Q: What does r2SCAN meta-GGA give for MgTiCu4 (P4/mmm)?
A: The lattice constant a is 3.093 Å and the lattice constant c is 8.487 Å.

Task: estimate the HSE06 hybrid DFT result for a (10-10)-oriented surface of trigonal PtNi2Al3 (P-3m1) (7.2 Å film).
Answer: calculated band gap 0.00 eV

Task: estimate the BEEF-vdW result for a (001)-oriented surface of monoclinic La3Pt2Cu4 (C2/m) (8.0 Å film).
Answer: surface energy 0.93 J/m2

Task: estimate the DFT (PBEsol) result for tetragonal LaCu2InGe (P4/nmm).
Answer: bulk modulus 96 GPa

Task: estimate the r2SCAN meta-GGA result for a (101)-oriented surface of tetragonal Ti3InAl2 (P4/mmm) (8.4 Å film).
Answer: density of states within about 0.2 eV of the Fermi level 0.991 states/eV per atom

Q: What does optB88-vdW give for Mg substituting for Na in NaHF2 (R-3m) (1 in 8)?
A: The calculated widest gap near the Fermi level is 6.753 eV and the calculated gap between filled and empty levels is 0.000 eV.

Q: What does BEEF-vdW give for a (100)-oriented surface of orthorhombic TiCoGe (Pnma) (9.2 Å film) (remark: doubtful: it includes the strain energy of another functional's geometry)?
A: The surface energy is 2.19 J/m2.

Q: What does r2SCAN meta-GGA give for neutral titanium on the aluminum site (site 4 of 6) in orthorhombic Ti3TaPt2Al6 (Imm2) (24-atom cell) (remark: doubtful: the average over energy may be far from the value at the Fermi level itself, and can even change the other way)?
A: The density of states within about 0.4 eV of the Fermi level is 0.671 states/eV per atom.

Q: What does r2SCAN meta-GGA give for the (001) surface of NiGaO3 (R-3) (8.8 Å film)?
A: The surface energy is 1.05 J/m2.

Q: What does DFT-LDA give for Ti4N3 (Cmmm)?
A: The density of states within about 0.4 eV of the Fermi level is 0.494 states/eV per atom.

Task: estimate the r2SCAN meta-GGA result for a neutral H vacancy in Ni2H (P-3m1) (27-atom cell).
Answer: density of states within about 0.4 eV of the Fermi level 1.052 states/eV per atom, spin polarisation near the Fermi level -63.87 %, net spin moment of the cell 7.743 μB and largest spin moment on one atom 0.595 μB

Task: estimate the vdW-DF-cx result for trigonal Ti3IrCo2 (P-3m1).
Answer: magnetic moment 0.32 μB/atom

Task: estimate the DFT (PBEsol) result for the (100) surface of Cs2UO4 (I4/mmm) (4.4 Å film).
Answer: ionization potential 3.72 eV

Task: estimate the PET-OMat-S (machine-learned potential) result for monoclinic AuCuAlInTe4 (C2).
Answer: energy of mixing from AuCuIn2Te4 and AuCuAl2Te4 in the I-4 structure 4.904 meV/atom

Q: What does DFT (PBEsol) give for a (100)-oriented surface of tetragonal CaIr2SiGe (I4mm) (8.2 Å film)?
A: The surface energy is 1.85 J/m2.

Q: What does HSE06 hybrid DFT give for a neutral vacant lanthanum site in tetragonal LaAg2O4 (I4_1/a) (28-atom cell)?
A: The density of states within about 0.4 eV of the Fermi level is 0.246 states/eV per atom.